First-principles data

Calculations on a sheet of BiSb3SeTe5 (+4% in-plane uniaxial strain perpendicular to the shortest lattice vector) with r2SCAN (remark: doubtful) yield a valence band maximum below the vacuum level of 5.20 eV.
With OFR2, we obtain for CaGe2S3 (P-3m1, no. 164) a theoretical band-gap energy of 0.85 eV.
Calculations on Sr4AuHg3 (Pmm2, no. 25) with LDA yield an electronic DOS in a window of about ±0.2 eV centered on the Fermi energy of 0.814 states/eV per atom.
Calculations on Ti6In2O (P-3m1, no. 164) (C2/m symmetry prior to optimization) with r2SCAN yield a density ρ of 6.076 g/cm³, an average nearest-neighbor distance ⟨dNN⟩ of 2.299 Å, an a-axis lattice constant of 5.922 Å, a c-axis length of 4.795 Å and a minimum pair distance r_min around In sites of 2.935 Å.
Calculations on Ni3AgIn4 (P4/mmm, no. 123) (P4/mmm configuration, 33% heteroatomic pairs) with LDA yield an electronic DOS in a window of about ±0.4 eV centered on the Fermi energy of 0.424 states/eV per atom.
Calculations on YTaGe (P4/nmm, no. 129) with HISS yield a lowest zone-centre optic mode frequency (negative when imaginary) of 118.4 cm^-1.
With HSE06, we obtain for Pt2Pd3Si4 (P3m1, no. 156) (under an applied pressure of 5 GPa) an electronic DOS in a window of about ±0.2 eV centered on the Fermi energy of 0.262 states/eV per atom.
Calculations on SbGaO2Se (P4mm, no. 99) (+1.5% equibiaxial strain in (001), other strain components zero) with r2SCAN yield a median of the optical transition energies of 4.695 eV.
Calculations on TiZr2S5Se (Cm, no. 8) ((001) in-plane biaxial strain of -1.5%) with rev-vdW-DF2 yield a median of the optical transition energies of 2.300 eV, an E(ε) − E(0) of 2.910 meV atom⁻¹ and a mean in-plane stress σ∥ (positive = tensile) of -1.352 GPa.
With r2SCAN, we obtain for Lu3SiN (Cmcm, no. 63) an electronic DOS in a window of about ±0.2 eV centered on the Fermi energy of 0.690 states/eV per atom.
Calculations on Ti3Sn (Pm-3m, no. 221) ((001) in-plane biaxial strain of -0.8%) with HSE12s (remark: doubtful) yield an average electron speed at the Fermi level of 2.300 10⁵ m/s.
Calculations on CuAuInSn2 (P3m1) with HSE06 yield a bulk modulus K of 57 GPa.
With HSE06+D3, we obtain for C4H10Se (P1, no. 1) ((010) in-plane biaxial strain of +0.5%) an electron band mass of 1.05 m_e.
With LDA (VWN), we obtain for Mn2FePtPd2 (P4mm) (+3% uniaxial strain along [110], other dimensions held) (remark: not the ground state) a total magnetic moment per atom of 2.03 μ_B/atom.
Calculations on Ti8C2N3 (C2/m, no. 12) ((001) in-plane biaxial strain of +1.5%) with PET-OMat-S (machine-learned potential) yield an average volume per atom of 12.2 A^3/atom.
With LDA, we obtain for TaRuGe (P-6m2, no. 187) a ΔEf of -0.38 eV per atom.